Calculated properties

crystal  space group  system  theory  remark  result
HgZn₇S₇Se  P3m1, #156  -  Stillinger-Weber (force field)  -  K0 76 GPa
C₇H₆ClNO₄S  P-1, #2  under uniaxial strain of -1.5% in the [001] direction  HSE06+D3(BJ)  doubtful: the cell may not be fully relaxed  calculated VBM–CBM gap 3.62 eV
CoPdB₂  Pmc2₁, #26  -  SevenNet-l3i5 (machine-learned potential)  -  lowest q = 0 optical phonon frequency ν_opt (minus sign if imaginary) 81.65 cm-1
Co₂Pt₃Ni₃  Cm, #8  -  PBEsol+DMFT  -  long-time d-shell moment in the paramagnet (maximum over sites) 1.415 μ_B; largest unscreened (instantaneous) d-shell local moment 1.840 μ_B; quasiparticle mass enhancement 1/Z 2.774
C₁₀H₁₀AuN₂S₈  P-1, #2  -  HISS+SOC  -  calculated lowest direct bandgap 0.393 eV
Ni₅PbSi  P4/mmm, #123  -  TM  -  average DOS within approximately ±0.2 eV of the Fermi level 0.250 states/eV per atom
PbSn₂Be₂Te₅  I4mm, #107  -  PET-OMat-S (machine-learned potential)  -  V/N 29.0 Å3/atom
MgSbS₂I  C2/m, #12  -  HSE06  -  calculated lowest direct bandgap 2.009 eV